{"compound": "IrNiGe2Si2", "space_group": "R-3m, #166", "system": "Al at the Ge position, 1 in every 8 substituted", "method": "SevenNet-0 (machine-learned potential)", "substitution energy E_sub [eV]": -0.93}
{"compound": "In3B3P5As", "space_group": "P3m1, #156", "system": "Ga at the B position (next to 3 As and 1 P), 1 in every 9 substituted", "method": "DFT-LDA", "remark": "doubtful: it includes the strain energy of another functional's geometry", "substitution energy E_sub [eV]": -1.21}
{"compound": "CaYZn10", "space_group": "Pmmm", "system": "Li substituting for Zn (site 2 of 5), 1 in 20", "method": "r2SCAN meta-GGA", "substitution energy E_sub [eV]": 0.04}
{"compound": "Ga4As3Sb", "space_group": "Pmm2, #25", "system": "Sn at the As position (site 1 of 2), 1 in every 12 substituted", "method": "HSE06 hybrid DFT", "remark": "doubtful: it includes the strain energy of another functional's geometry", "substitution energy E_sub [eV]": 1.74}
{"compound": "ZrPd2Sb", "space_group": "P6_3/mmc, #194", "system": "Si at the Sb position, 1 in every 8 substituted", "method": "r2SCAN meta-GGA", "substitution energy E_sub [eV]": -0.25}
{"compound": "Rb2TaF2Br4", "space_group": "C2/m, #12", "system": "Se at the Br position (site 2 of 2), 1 in every 16 substituted", "method": "r²SCAN+SOC", "remark": "doubtful: it includes the strain energy of another functional's geometry", "substitution energy E_sub [eV]": 0.30}
{"compound": "TiNbRu2", "space_group": "P4/mmm, #123", "system": "Ta at the Nb position, 1 in every 8 substituted", "method": "r2SCAN meta-GGA", "substitution energy E_sub [eV]": -0.28}
{"compound": "Sc2Ti2N3", "space_group": "P-1, #2", "system": "P at the N position (next to 3 Sc and 3 Ti), 1 in every 15 substituted", "method": "DFT (PBEsol)", "substitution energy E_sub [eV]": 3.18}
{"compound": "Y8GeTe3Se3", "space_group": "R-3m", "system": "S substituting for Te, 1 in 6", "method": "DFT (PBEsol)", "substitution energy E_sub [eV]": -1.31}
{"compound": "La2Rh3PdGa4", "space_group": "C222, #21", "system": "Sn at the Ga position (site 1 of 3), 1 in every 12 substituted", "method": "HSE06 hybrid DFT", "substitution energy E_sub [eV]": 0.15}
{"compound": "Ti2Mo2Ru", "space_group": "I4/mmm", "system": "Mg substituting for Ti, 1 in 10", "method": "PET-MAD-S 1.6 (machine-learned potential)", "substitution energy E_sub [eV]": 1.58}
{"compound": "Cu2ZnSnS4", "space_group": "I-42m, #121", "system": "Pd at the Sn position, 1 in every 4 substituted", "method": "PET-OMat-S (machine-learned potential)", "substitution energy E_sub [eV]": 1.54}
{"compound": "W2SeTe3", "system": "vanadium at the W position (next to 2 Se and 4 Te) in a sheet, 1 in every 12 substituted", "method": "r2SCAN meta-GGA", "remark": "doubtful", "substitution energy E_sub [eV]": -0.54}
{"compound": "monoclinic fergusonite LuNbO4", "system": "Gd at the Lu position, 1 in every 4 substituted", "method": "DFT (PBEsol)", "substitution energy E_sub [eV]": -0.01}
{"compound": "Sc5S6", "space_group": "C2/m, #12", "system": "Y at the Sc position (site 3 of 3), 1 in every 15 substituted", "method": "DFT (PBEsol)", "substitution energy E_sub [eV]": -0.11}
{"compound": "RbTlI2", "space_group": "R3m, #160", "system": "Cd at the Tl position, 1 in every 7 substituted", "method": "r2SCAN meta-GGA", "substitution energy E_sub [eV]": 1.48}